formula & space group & case & method & remark & result \\
\hline
Pt4Ag2Se7S & C2 & far pair & revTPSS & - & density of states within about 0.4 eV of the Fermi level 0.466 states/eV per atom \\
WC-type WN & - & F$_{\mathrm{N}}$ defect, x_F = 5.56% & DFT (PBEsol) & - & density of states within about 0.4 eV of the Fermi level 0.455 states/eV per atom \\
Y2RuPt3Ga4 & P-4m2 & - & EV93 & - & density of states within about 0.4 eV of the Fermi level 0.512 states/eV per atom \\
Ta$_{7}$HfC$_{8}$ & P2/m, no. 10 & neutral Hf$_{\mathrm{Ta}}$ defect (site 5 of 5), 32-site supercell & HSEsol & - & density of states within about 0.4 eV of the Fermi level 0.246 states/eV per atom \\
AuSr$_{6}$Ba$_{2}$ & Fm$\bar{3}$m, no. 225 & neutral Ba$_{\mathrm{i}}$ defect, 36-site supercell & mBEEF & - & density of states within about 0.4 eV of the Fermi level 1.140 states/eV per atom \\
Pd$_{2}$Sc$_{2}$Ca & P4/mbm, no. 127 & neutral H$_{\mathrm{i}}$ defect, 30-site supercell & DFT (PBEsol) & - & density of states within about 0.4 eV of the Fermi level 0.814 states/eV per atom \\
A15 Mo$_{3}$Si & Pm$\bar{3}$n, no. 223 & Cd$_{\mathrm{Si}}$ defect, x_Cd = 12.5% & DFT (PBEsol) & - & density of states within about 0.4 eV of the Fermi level 0.486 states/eV per atom \\
Sn$_{3}$TaS$_{4}$Se$_{4}$ & P2/m, no. 10 & neutral V$_{\mathrm{S}}$ defect (next to 3 Sn), 24-site supercell & r2SCAN+D3(BJ) & - & density of states within about 0.4 eV of the Fermi level 0.272 states/eV per atom \\
Fe$_{4}$Pt$_{3}$Re & Fmm2, no. 42 & - & DFT (PBEsol) & not the ground state; doubtful & density of states within about 0.4 eV of the Fermi level 1.005 states/eV per atom; spin polarisation near the Fermi level -6.33 %; largest spin moment on one atom 2.118 μB; energy of mixing from ReFe and PtFe in the Pmma structure 78.55 meV/atom \\
Al$_{2}$La$_{2}$Ge & Cmcm, no. 63 & neutral Ge$_{\mathrm{i}}$ defect, 30-site supercell & DFT-LDA & - & density of states within about 0.4 eV of the Fermi level 0.584 states/eV per atom \\
YbPd2 & Fd-3m & - & r2SCAN meta-GGA & doubtful: two programs disagree under PBEsol & density of states within about 0.4 eV of the Fermi level 0.476 states/eV per atom \\
Ag11CuSn3Sb & Pmm2 & neutral Sb-on-Sn antisite (next to 11 Ag and 1 Cu), 32-atom cell & DFT (PBEsol) & - & density of states within about 0.4 eV of the Fermi level 0.255 states/eV per atom \\